DFT results

1. gas-phase dissociation SiH3(CH2Ph) → SiH3 + CH2Ph: r²SCAN-D4//ωB97X-D3(BJ) (remark: not checked against measurements) BDE(0 K) 2.84 eV
2. BMe3 adsorbed on hydroxylated monoclinic ZrO2(-111), with 4.5 bridging OH per nm², coverage 0.75 per nm², intact: RPBE-D3//r²SCAN+rVV10 (remark: not checked against measurements; a bond of the surface opens) energy of adsorption, negative when adsorption is favorable -0.72 eV
3. the reaction Ru(Me-amd)2(CO)2* → Ru(Me-amd)(CO)2* + Me-amd* on Ru/Si-terminated CsCl-type RuSi(110), Me-amd: N,N'-dimethylacetamidinate: harmonic transition-state theory on optB88-vdW//rev-vdW-DF2 (remark: the same calculation in rev-vdW-DF2 missed its lab check on barriers; DFT didn't follow the whole path) log10 of the forward rate constant in s⁻¹ at 200 °C 5.4, log10 of the forward rate constant in s⁻¹ at 300 °C 6.2, log10 of the forward rate constant in s⁻¹ at 400 °C 6.8, log10 of the reverse rate constant in s⁻¹ at 300 °C, per site at unit coverages -13.4, common logarithm of the reaction probability per molecule striking the surface from the gas at 300 °C -3.9
4. amorphous-phase InGaZnO₄, Ga atom (bonded to 4 O; 3.70 Å from the defect) at an O vacancy holding one H (charge +1; as H on metal; the missing O was bonded to 2 In and 1 Ga; nearest metals Ga at 1.8 Å, In at 2.2 Å, In at 3.0 Å, Ga at 3.7 Å and Ga at 3.7 Å): r2SCAN (remark: such values missed their lab check; a learned potential made the glass) nuclear quadrupole coupling constant C_Q of ⁷¹Ga -14.6 MHz, quadrupolar asymmetry 0.71
5. [Cr(OH)(H₂O)₅]²⁺ complex in water, octahedral, quartet: ωB97M-V/SMD//B3LYP-D4 with no outer waters Cr–hydroxido Wiberg BO 0.72, lowest Cr–H2O bond order (Wiberg) 0.25, Cr–H₂O Wiberg bond order (highest value) 0.33
6. gas-phase reaction SbBr3 + NH3 → SbBr2(NH2) + HBr: ωB97M-V magnitude of the imaginary frequency at the transition state 239 1/cm, d(N-H) of the breaking bond in the transition state 1.548 Å, d(Sb-Br) of the breaking bond in the transition state 3.543 Å, transition-state Br-H bond length (bond being formed) 1.540 Å, transition-state Sb-N bond length (bond being formed) 2.064 Å
7. dimerized Si₀.₅Ge₀.₅(100)-2×1 with one H adsorbed at each end of every dimer, reaction Si-H* + Ti(OiPr)4 → Si-Ti(OiPr)3* + iPrOH (ligand exchange on a hydrogen-ended surface), 1.22 nm² cell: r²SCAN+rVV10 (remark: not checked against measurements; one random arrangement of the alloy) precursor-state adsorption energy before reaction (negative = bound) -0.80 eV, reaction energy ΔE, separated reactants → separated products 0.44 eV, reaction energy to the adsorbed product state, referenced to the separated reactants, before desorption -0.04 eV, desorption energy of the gaseous product 0.48 eV
8. bare Ru(0001) surface, reaction Hf(NMe2)4 → C8H23HfN4* + H* (by C-H scission; Hf(NMe2)4 = tetrakis(dimethylamido)hafnium) at a full inhibitor layer of trimethylamine (bound by NMe3 → C3H8N* + ½ H2; 3.2 per nm²), less one molecule per cell,, 1.57 nm² cell: r²SCAN+rVV10 d(C–H) of the reacting pair at the TS 1.56 Å, d(H–Ru) of the reacting pair at the TS 1.68 Å, d(C–Ru) of the reacting pair at the TS 2.36 Å